Simulation summary

CsH [Pm-3m], +1% biaxial strain in the (111) plane by GGA-PBEsol → average electron effective mass 0.38 m_e
AlCuF₄ [P4̄3m, cubic], at 2 GPa by mBJ → average electron effective mass 0.65 m_e
Sn3O4 [P21/c], +0.75% uniaxial strain along [001] by LAK → average electron effective mass 0.54 m_e
C₉H₄Cl₃IO [P1̄, triclinic], at 1.5 GPa by rVV10 (remark: doubtful) → average electron effective mass 2.22 m_e
LiCa2AgCl6 [R3] by r²SCAN → average electron effective mass 0.53 m_e
MgCdCl2 [P63/mmc] by LDA (remark: doubtful: the gap is so narrow that the bands may be inverted) → average electron effective mass 0.17 m_e
wolframite-type GaO₄Ta [P2/c, monoclinic], +3% biaxial strain in the (001) plane, other dimensions held by HSE06 → average electron effective mass 0.86 m_e
InGaS3 [Cmc21], +2.4% biaxial strain in the (010) plane by rev-vdW-DF2 → average electron effective mass 0.16 m_e
CrCsTe₂ [R3m, rhombohedral], +1% biaxial strain in the (0001) plane by WC → average electron effective mass 0.33 m_e
C₂₂H₈S₆ [P1̄, triclinic], at 0.5 GPa by r2SCAN+D3(BJ) (remark: doubtful: two programs disagree under rVV10) → average electron effective mass 7.54 m_e
wurtzite CdTe [P63mc], +3.6% shear strain between [11-20] and [1-100] by r²SCAN → average electron effective mass 0.09 m_e [expt.: unstrained CdTe (F-43m): electron mass = 0.11 m_e (298 K)]
ordered Mg₀.₄Zn₀.₆Se₀.₆Te₀.₄ [R3m, rhombohedral], at 1 GPa by r²SCAN → average electron effective mass 0.15 m_e